With HSE06 on r2SCAN geometries, we obtain for an In atom (neighbours O at 2.08, 2.28, 2.31, 2.38 and 2.47 Å; nearest metal Zn at 2.92 Å; 2.24 Å from the defect) with the most spin in its sphere at an O vacancy holding two H (charge +1; as one H on metal and a hydroxyl; the missing O was bonded to 1 In and 2 Ga; nearest metals Ga at 2.0 Å, Ga at 2.2 Å, In at 2.3 Å, Zn at 2.9 Å and Zn at 3.0 Å) in amorphous InGaZnO4 (remark: a learned potential made the glass; it may ionize in a larger cell; this form is never the stable one in HSE06) a s-projected atomic spin population (PAW sphere) of 0.230 electrons, an α minus β p-electron population in the atom's PAW sphere of 0.061 electrons and an on-site d spin population (PAW sphere) of 0.002 electrons.